DFT results

TiHfO4 [I-4m2, No. 119] (+2.4% biaxial strain in the (001) plane) was studied in DFT-PBEsol, where its frequency of the lowest Γ-point optical mode (negative values denote imaginary frequencies) equals -199.5 cm^-1, its direction-averaged optical dielectric constant equals 5.480, its directionally averaged long-wavelength refractive index equals 2.341 and its optical birefringence (extraordinary minus ordinary) equals -0.136. As measured, TiHfO4 (orthorhombic, Pbcn) has a refractive index of 2.2 (film, at 550 nm, annealed, XPS Hf:Ti 0.38:0.62).
Within DFT (LDA), ZnCdTe2 [R3m, No. 160] (-1.5% biaxial strain in the (0001) plane) is found to have a frequency of the lowest Γ-point optical mode (negative values denote imaginary frequencies) of 33.43 cm^-1.
Within PBE+D3(BJ), TaBiC2 [R3m, No. 160] is found to have a frequency of the lowest Γ-point optical mode (negative values denote imaginary frequencies) of 60.66 cm^-1.
wurtzite BN (+1.5% biaxial strain in the (0001) plane) was studied in DFT-PBE, where its frequency of the lowest Γ-point optical mode (negative values denote imaginary frequencies) equals 470.1 cm^-1.
Within PET-MAD-S 1.6 (machine-learned potential), Mo3W2N5 [P-6m2, No. 187] is found to have a frequency of the lowest Γ-point optical mode (negative values denote imaginary frequencies) of 44.76 cm^-1.
cubic TiSrO3 [Pm-3m, No. 221] was studied in DFT-PBEsol, where its frequency of the lowest Γ-point optical mode (negative values denote imaginary frequencies) equals -79.48 cm^-1, its direction-averaged optical dielectric constant equals 6.322, its directionally averaged long-wavelength refractive index equals 2.514 and its optical birefringence (extraordinary minus ordinary) equals 0.000. Measurements on it find an electronic permittivity of 6.2 (square of refractive index) and a refractive index of 2.38 (cubic, at 656.3 nm). Measurements on TiSrO3 (phase not stated) find a size of the birefringence of 0.001 (single crystal, 99% 18O-substituted, ferroelectric, approximate low-temperature maximum, zero field, rotating analyzer).
Within GFN1-xTB (tight binding), Sn2GeSi5 [Cm, No. 8] is found to have a frequency of the lowest Γ-point optical mode (negative values denote imaginary frequencies) of 21.09 cm^-1.
SnSi7 [P-43m] (+1% biaxial strain in the (001) plane) was studied in DFT-PBE, where its frequency of the lowest Γ-point optical mode (negative values denote imaginary frequencies) equals 98.82 cm^-1.
PbSnO3 [P4mm] was studied in DFT-PBEsol, where its frequency of the lowest Γ-point optical mode (negative values denote imaginary frequencies) equals -65.93 cm^-1.
Within DFT (LDA), AlGa2Sb3 [P3m1, No. 156] is found to have a frequency of the lowest Γ-point optical mode (negative values denote imaginary frequencies) of 41.01 cm^-1.
Within SevenNet-0 (machine-learned potential), MoCrN2 [P3m1, No. 156] is found to have a frequency of the lowest Γ-point optical mode (negative values denote imaginary frequencies) of 50.41 cm^-1.
A 2D form of ZrS2 was studied in MS2, where its frequency of the lowest Γ-point optical mode (negative values denote imaginary frequencies) equals 165.0 cm^-1.
Within DFT-PBEsol, ZnHgSeTe [P3m1, No. 156] (+3% biaxial strain in the (11-20) plane, other dimensions held) is found to have a frequency of the lowest Γ-point optical mode (negative values denote imaginary frequencies) of 31.98 cm^-1.
rock-salt SrTe [Fm-3m] (-1.6% biaxial strain in the (001) plane) was studied in DFT-r2SCAN, where its frequency of the lowest Γ-point optical mode (negative values denote imaginary frequencies) equals 110.6 cm^-1.
Within DFT-PBEsol, InKS2 [R-3m, No. 166] (+0.75% biaxial strain in the (0001) plane) is found to have a frequency of the lowest Γ-point optical mode (negative values denote imaginary frequencies) of 95.80 cm^-1, a direction-averaged optical dielectric constant of 5.635, a directionally averaged long-wavelength refractive index of 2.374 and an optical birefringence (extraordinary minus ordinary) of -0.367.
Pb4SSe3 [P4/mmm, No. 123] (-4.5% uniaxial strain along [001], other dimensions held) was studied in DFT-PBE, where its frequency of the lowest Γ-point optical mode (negative values denote imaginary frequencies) equals -35.13 cm^-1.
wurtzite ZnS [P63mc, No. 186] was studied in DFT (LDA), where its frequency of the lowest Γ-point optical mode (negative values denote imaginary frequencies) equals 69.79 cm^-1.
Li2NiH4 [I4/mmm] was studied in DFT-PBE, where its frequency of the lowest Γ-point optical mode (negative values denote imaginary frequencies) equals 220.1 cm^-1.
Within PET-OMat-S (machine-learned potential), Co2CdMgO4 [Pm, No. 6] (remark: not the ground state) is found to have a frequency of the lowest Γ-point optical mode (negative values denote imaginary frequencies) of 61.52 cm^-1.
VHgPb3P4 [P-43m, No. 215] was studied in PET-MAD-S 1.6 (machine-learned potential), where its frequency of the lowest Γ-point optical mode (negative values denote imaginary frequencies) equals 40.73 cm^-1.
Ta2O5 [Cmmm, No. 65] (+2% uniaxial strain along [010]) was studied in DFT-PBEsol, where its frequency of the lowest Γ-point optical mode (negative values denote imaginary frequencies) equals 37.89 cm^-1.
Hg2AsBr [P3m1, No. 156] was studied in SevenNet-0 (machine-learned potential), where its frequency of the lowest Γ-point optical mode (negative values denote imaginary frequencies) equals -71.23 cm^-1.
HgMgTe2 [P4/mmm, No. 123] was studied in MACE-MPA-0 (machine-learned potential), where its frequency of the lowest Γ-point optical mode (negative values denote imaginary frequencies) equals 33.49 cm^-1.
Within DFT-r2SCAN, beta-AlLi (+1.5% biaxial strain in the (001) plane) is found to have a frequency of the lowest Γ-point optical mode (negative values denote imaginary frequencies) of 262.3 cm^-1.